CsErS2 (P63/mmc) was studied in r2SCAN+rVV10, where its electron occupation of the 5p subshell per cesium atom equals 5.9, its DOS-weighted average of E − E_VBM over occupied Cs 5p states equals -8.00 eV, its electron occupation of the 5d subshell per erbium atom equals 1.8, its electron occupation of the 3p subshell per sulfur atom equals 4.9 and its DOS-weighted average of E − E_VBM over occupied S 3p states equals -1.42 eV.

Within r²SCAN, Ti6RhC4 (Cmcm) is found to have a DOS at EF of 0.31 per eV per atom.

Within r²SCAN, La2RuCu3 (Cm) (remark: metallic, and in good metals electrons carry most of the heat) is found to have a ratio of bulk to shear moduli (K/G) of 4.29, a longitudinal sound velocity of 3.29 km s⁻¹, a shear sound velocity of 1.39 km s⁻¹, an average elastic wave velocity vm of 1.57 km s⁻¹, a Debye temperature of 173 K and a minimum lattice thermal conductivity of 0.46 W m-1 K-1.

Within r²SCAN, CaIrIn5 (P4/mmm) is found to have a dNN(Ir–In) of 2.77 Å, an In–In nearest-neighbor distance of 2.97 Å and a dNN(Ca–In) of 3.25 Å.

Within r2SCAN with spin–orbit coupling, ZnTi2O2(PO4)2 (Fdd2) is found to have a spin-orbit-induced spin splitting in the valence band of 0.00 meV and a conduction-band spin splitting Δc of 0.00 meV.

CrNi6Ga (P4/mmm) was studied in r²SCAN, where its electric field gradient (EFG) Vzz at chromium nuclei equals 1.17 ×10²¹ V/m², its (Vxx − Vyy)/Vzz at the Cr site equals 0.00, its unsigned quadrupole coupling constant (QCC) of Cr equals 4.25 MHz, its position of the highest-frequency peak in the chromium NQR spectrum equals 2.13 MHz, its electric field gradient (EFG) Vzz at gallium nuclei equals 0.12 ×10²¹ V/m² and its (Vxx − Vyy)/Vzz at the Ga site equals 0.00.

Ti3O3N2 (Cmcm) was studied in GW (G0W0@r2SCAN), where its calculated direct band gap equals 2.89 eV, its QP weight at the VBM equals 0.74 and its quasiparticle residue at the bottom of the conduction band equals 0.73.

Within r²SCAN, Mg2Rh5B2Sb (P4/mbm) is found to have a lightness (L*) of 75, a colour parameter a* of 1, a b* coordinate in CIELAB colour space of 1 and a C* of 2.